According to r²SCAN, CuCoSi2(010) in Pmc2_1 (11.3-Å-thick slab) has a density of states within about 0.2 eV of the Fermi level of 0.460 states/eV per atom.

According to LDA+SOC, a sheet of TiSbSe2Te2 in Pm (1 layer) has a density of states within about 0.2 eV of the Fermi level of 0.365 states/eV per atom.

According to GGA-PBEsol, SnFe3(0001) in P6_3/mmc (6.4-Å-thick slab) (remark: doubtful) has a density of states within about 0.2 eV of the Fermi level of 0.624 states/eV per atom and a spin polarisation near the Fermi level of -17.08 %.

According to GGA-PBE, ZrN(11-20) in P6_3/mmc (11.1-Å-thick slab) has a density of states within about 0.2 eV of the Fermi level of 0.558 states/eV per atom.